Crystal  Symmetry  System  Functional  Remark  Result
bare Cu(100)  -  ordered monolayer of the alcohol C18H38O (R-OH → RO* + ½ H2, R = octadecyl), 5.26 molecules per nm², 2 per cell  rev-vdW-DF2  this kind of calculation missed its lab check; such changes were mostly too negative  change in work function on coating -1.34 eV
interstitial H in a non-crystalline In-Al-Zn mixed oxide (In:Al:Zn = 3:1:2 by moles of metal)  -  per-site values, averaged  DD-PBE0 + transition-state theory with r2SCAN prefactors  a learned potential made the glass; not checked against measurements; leaves out hops that are too fast for the theory, which lowers the mean  log10 of the lowest-barrier hop's rate per second (charge +1, the proton moves to another O, at 100 °C) 4.2; log10 of the lowest-barrier hop's rate per second (charge +1, the proton moves to another O, at 250 °C) 6.7; log10 of the lowest-barrier hop's rate per second (charge +1, the proton moves to another O, at 400 °C) 8.2
bond cleavage in adsorbed SiF2 yielding SiF* + F* on the Mo/Si termination of tetragonal MoSi2(110)  -  -  r2SCAN+rVV10//rev-vdW-DF2  the same calculation in rev-vdW-DF2 missed its lab check  activation barrier from the adsorbed reactant 0.86 eV; energy of the transition state relative to the gas-phase reactant -1.57 eV
β-Si3N4(0001) with 6.0 OH and 6.0 NH per nm²  -  C atom (bonded to 2 H, C and Ga; one of 3 alike) of intact adsorbed GaEt3, coverage 0.67 per nm²  PBEsol ΔSCF on r2SCAN+rVV10 geometries  its lab check passed, but had no case like this; the surface is metastable, as it has a lower form  core-level C 1s binding energy (from the vacuum level of the adsorbate-free surface, calibrated to one measured line) 288.70 eV
α-Al2O3  R-3c, #167  Ir_{i}, charge -2, spin 1/2, about C1 symmetry, nucleus: O with 3 Al at 1.81 to 1.92 Å and 1 Ir at 2.31 Å, part of the defect, 2.31 Å from the atom with the most spin  r2SCAN on HSE06 geometries  a lower, rearranged state exists  quadrupole coupling eQVzz/h of ¹⁷O -3.72 MHz; net spin on the atom (in its Voronoi cell) 0.165 electrons
rutile SnO2  -  nearest-neighbor N_{O}–N_{O} pair, charge +2, spin 1, about C1 symmetry, nucleus: Sn with 5 O at 2.01 to 2.06 Å and 1 N at 2.34 Å, 2.34 Å from the atom with the most spin  HSE06  the isotropic part lacks core polarization  isotropic ¹¹⁹Sn hyperfine coupling a -225 MHz; axial ¹¹⁹Sn hyperfine coupling b (A∥ = a + 2b) -21.2 MHz
initially bare Ag(111), after adsorbing 1.2 S per nm²  -  0.86 nm² cell  r2SCAN+rVV10  from a provisional projection  mean ICOHP of the intact back bonds to Ag before the modification (surface Ag bonded to 1 S of the added atoms) -0.62 eV; mean ICOHP of the intact back bonds to Ag after the modification (surface Ag bonded to 1 S of the added atoms) -0.55 eV
monoclinic HfO2  P21/c  Ni on Hf's site, charge -2, 2 unpaired electrons, no free-carrier scattering, 1e20 defects/cm³  PBEsol (partly with r2SCAN force constants) + T-matrix and Boltzmann transport  the same calculation in r2SCAN missed its lab check on dopants that give free carriers; the defect's scattering is probably a little low; leaves out scattering by the defect's spin or reorientation; the host's anharmonic force constants fit less well than usual  mean phonon-defect scattering rate from the force-constant change alone (1.5 THz) 25 ns⁻¹; mean phonon-defect scattering rate from the force-constant change alone (2 THz) 79 ns⁻¹; mean phonon-defect scattering rate from the force-constant change alone (3 THz) 74 ns⁻¹; mean phonon-defect scattering rate from the force-constant change alone (4 THz) 64 ns⁻¹; mean phonon-defect scattering rate from the force-constant change alone (6 THz) 81 ns⁻¹; mean phonon-defect scattering rate from the force-constant change alone (8 THz) 79 ns⁻¹
Cu(CF3C(O)CC(CF3)O)(cod) adsorbed on Al/Cu-terminated η2-CuAl(001) (axes b < c < a)  -  cod: 1,5-cyclooctadiene  rev-vdW-DF2  some starts fell apart, so it may be short-lived  net Bader charge on the adsorbate -1.58 e; work function change on adsorption (one adsorbate per 1.48 nm²) -0.11 eV; highest harmonic wavenumber of the adsorbate 3063 cm-1
cubic RuSi  Pm-3m, #221  vacancy-assisted zinc migration, Ru-substitutional, in a pair with V_Ru, rich limits at Δμi = 0 or zero vacancy formation energy, whichever is reached first, without other compounds  RPBE on r2SCAN geometries  the same calculation in r2SCAN missed its lab check; an upper bound; diffusion in real samples may be far faster  activation energy of diffusion with equilibrium vacancies (Ru-rich) 4.30 eV; activation energy of diffusion with equilibrium vacancies (Si-rich) 3.83 eV
reactant complex of the gas-phase reaction Si(CH3)2(N(CH3)2)2 + Si(OH)3(Si(OH)3) → Si(CH3)2(N(CH3)2)(Si(OH)3) + Si(OH)3(N(CH3)2)  -  singlet; second reactant: a molecular model of an oxygen vacancy, which is an Si-Si bond; surface modeled: silica  PBE0-D3(BJ)//ωB97X-D3(BJ)  not checked against measurements  enthalpy at 298 K relative to the separated reactants -51.5 kJ/mol
the gas-phase oxidative addition PtCl2(CO) + SiHCl3 → PtH(SiCl3)Cl2(CO)  -  -  PW6B95-D3(BJ)//ωB97X-D3(BJ)  the same calculation in ωB97M-V missed its lab check on transition metals' reaction enthalpies; a species has a lower, rearranged form  reaction enthalpy at 298 K -107.3 kJ/mol